Calculated properties

orthorhombic MgAl₂ in Cmmm, orthorhombic / GGA-PBE / average DOS within approximately ±0.4 eV of the Fermi level: 0.417 states/eV per atom
trigonal NiCuAl in P3m1, trigonal, neutral Al on the Ni site, 27-atom supercell / r²SCAN (remark: doubtful: the average over energy may be far from the value at the Fermi level itself, and can even change the other way) / average DOS within approximately ±0.4 eV of the Fermi level: 0.504 states/eV per atom